Simulation summary

Na₂SnS₃·7H₂O [P1̄, triclinic]; r²SCAN+rVV10; minimum oxygen–hydrogen bond distance d_min 0.97 angstrom; minimum hydrogen–sulfur bond distance d_min 2.23 angstrom; minimum sodium–oxygen bond distance d_min 2.32 angstrom; minimum tin–sulfur bond distance d_min 2.33 angstrom
Sr₈AuN₂ [C2/m, monoclinic]; r²SCAN+rVV10; minimum strontium–nitrogen bond distance d_min 2.35 angstrom; minimum strontium–gold bond distance d_min 3.08 angstrom